o-hafnia (Pca21), H–O complex (H_i–O_i), C1-symmetric defect at the 3-fold O site, q = -1 by HSE06 at r²SCAN's lattice -> distance H···O (to the nearest acceptor that the defect's H faces) 1.621 Å, bond length O-H (at the defect) 0.978 Å
amorphous In-Ga-Zn oxide (In:Ga:Zn = 1:3:6), O atom (bonded to 1 In and 3 Zn at 1.92 to 2.11 Å), defect-free, quenched sample 5 by HSE06 on r²SCAN geometries (remark: such values missed their lab check; a learned potential made the glass) -> quadrupole coupling C_Q of ¹⁷O -3.08 MHz
reaction Ti(N(CH3)2)2(NH)Cl* → Ti(N(CH3)2)2(HCl)N* on N/Ti-terminated TiN(100) by RPBE//rev-vdW-DF2 (remark: this method puts whole depositions too far uphill) -> reaction energy (each species adsorbed separately) 2.24 eV
amorphous In2O3 (a-In2O3), O atom (bonded to 4 In; 3.15 Å from the defect) at interstitial H (charge -1; as H on metal; nearest metals In at 2.0 Å, In at 2.1 Å, In at 2.4 Å, In at 2.8 Å and In at 3.3 Å) by HSE06 on r²SCAN geometries (remark: such values missed their lab check; a learned potential made the glass; usually not the lowest form at this charge) -> quadrupole coupling C_Q of ¹⁷O -2.70 MHz
an O vacancy near the interface of HfSiO4 on Si(001), 7.1 Å into the amorphous HfSiO4 from interface 1, the upper (001) face of Si against HfSiO4, at a site bonded to 2 Hf + 1 Si by HISS (remark: one site in one model; a metastable level in HSE06; the same calculation in HSE06 missed its lab check) -> transition level above valence band of Si (+1/0) 0.38 eV
α-cristobalite SiO2(101) with 4.9 single silanols per nm², C atom (in C3H9O3Si; bonded to 3 H and Si; one of 2 alike) of the adsorbed product of the step O-SiMe3* + O3 → O-SiMe2(CH2-OOOH)* (earlier: SiMe3(NMe2) binds at O-H and loses NMe2 as HNMe2), coverage 0.61 per nm² by HSE06 ΔSCF on r²SCAN+rVV10 geometries (remark: not checked against measurements; the product may have lower forms) -> core-level C 1s binding-energy shift (relative to C bonded to 3 H and Si in gaseous SiMe3(NMe2)) 0.03 eV
splitting of surface-bound CH3OH into surface-bound CH3O and one hydrogen adatom on rhodium (211) precovered with methylcyclopentadienyl at an areal density of 1.7 nm⁻², cell cross-section 1.78 nm^2 by harmonic transition-state theory on rev-vdW-DF2 (remark: this method missed its lab check on clean surfaces' barriers; the layer has a lower arrangement that the search missed) -> log10 of the forward rate constant in s⁻¹ (200 °C) 8.8, log10 of the forward rate constant in s⁻¹ (300 °C) 9.5, log10 of the forward rate constant in s⁻¹ (400 °C) 10.0, log10 of the backward rate constant in s⁻¹ (300 °C, per site at unit coverages) 4.7
bare Co(0001), surface Co atom (bonded to 9 Co, and to C and W of the adsorbate; 0.1 Å above the adsorbate-free surface's top heavy atom; one of 2 alike) beside intact adsorbed W(CO)6, coverage 1.19 per nm² by r²SCAN+rVV10 (remark: at best metastable, as a reacted form is lower) -> shortest bond length Co-Co 2.44 Å, longest bond length Co-Co 2.51 Å, bond length Co-C (to the adsorbate) 1.83 Å, bond length Co-W (to the adsorbate) 2.72 Å
O_i near the SiO2/4H-SiC interface, polar (0001) and (000-1) faces, C-face (000-1) 4H-SiC/a-SiO2 interface 2, 3.9 Å on the SiO2 side, bonded to 2 Si in the 0 state and to 2 Si in the -2 state by HISS (remark: one site in one model; its rebonding leaves an atom further out short of a bond; the defect moves or rebonds away from this site; the same calculation in HSE06 missed its lab check) -> transition level above valence band of 4H-SiC (0/-1) 0.36 eV
pristine InP(110), reaction Bi(CH3)3(g) → Bi(CH3)2* + CH3* (dissociative adsorption; Bi(CH3)2 goes to the P atom and CH3 to the In atom) at two bonded surface atoms (bare In and bare P), slab area 1.47 nm² per cell by transition-state theory on HSE06-D3(BJ)//r²SCAN+rVV10 (remark: r2SCAN+rVV10 missed its lab check on barriers) -> log10 of the rate of crossing the barrier in s⁻¹ (from the gas at 1 Torr, per free site, 400 °C) -1.4, log10 of the rate of crossing the barrier in s⁻¹ (from the gas at 1 Torr, per free site, 550 °C) -0.9, log10 of the rate of crossing the barrier in s⁻¹ (from the gas at 1 Torr, per free site, 700 °C) -0.5, log10 of the rate constant of crossing the barrier in s⁻¹ (from the adsorbed state, 400 °C) 2.0, log10 of the rate constant of crossing the barrier in s⁻¹ (from the adsorbed state, 550 °C) 3.9, log10 of the rate constant of crossing the barrier in s⁻¹ (from the adsorbed state, 700 °C) 5.2
zinc-blende gallium arsenide (F-43m), O–Si complex (O_As–Si_Ga), charge +1, spin 1/2, about C1 symmetry, nucleus: Ga with 3 As at 2.40 to 2.42 Å, 4.14 Å from the atom with the most spin by r²SCAN on HSE06 geometries (remark: this charge is never the stable one) -> net spin on the atom (in its Voronoi cell) 0.077 electrons
1T-HfS2-monolayer-supported Sb3 cluster, most stable of the structures adsorbed flat by r²SCAN+rVV10 -> shortest Sb-Sb distance within the cluster 2.72 Å, shortest distance to a surface S atom 2.81 Å, net Bader charge on the cluster 0.63 e, net Hirshfeld spin moment on the cluster 0.0 μB, adhesion energy against the free cluster frozen in this shape (positive if bound) 1.01 eV